DFT results

formula  space group  system  method  remark  result  experimental value
ZrCuAl  Imma  +1.5% uniaxial strain along [010]  PET-OMAD-S (machine-learned potential)  -  strain energy 1.894 meV/atom; applied uniaxial stress (σ > 0 for tension) 2.545 GPa  -
strontium calcium iron nitride (SrCaFeN2)  #12  uniaxially strained by -2.25% along [100]  DFT (r2SCAN)  -  V/N 17.5 A^3/atom  -
ordered In0.5Ga0.5As  #156  -  OFR2  -  calculated E_gap 0.00 eV  In0.5Ga0.5As (alloy, F-43m): band gap = 0.72 eV (polycrystal, 300 K, direct, n = 5e16 to 2.5e18 cm-3, photoconductivity)
cadmium indium vanadium arsenide (Cd2InVAs4)  #82  -  HSE03  doubtful: the k-points may have missed a band edge, or a crossing of bands  calculated E_gap 0.43 eV  -
PtI2Br  #15  biaxially strained by +1% in the (001) plane  DFT (PBEsol)  -  strain energy 0.423 meV/atom; average in-plane stress (tensile positive) 0.264 GPa  -
stannite Cu2CdGeSe4  -  -  PBE0  -  calculated E_gap 1.47 eV  band gap = 1.2 eV (α, stannite type)
AgAu2Sn4 intermetallic  #166  -  DFT (r2SCAN)  -  V/N 24.0 A^3/atom  -
B4P3As  #160  -  PET-OMat-S+D3(BJ) (machine-learned potential)  -  GH 143.9 GPa; Hill-averaged Young's modulus 327.8 GPa; C11 355.2 GPa; C12 57.00 GPa; C13 40.01 GPa; C33 377.2 GPa  -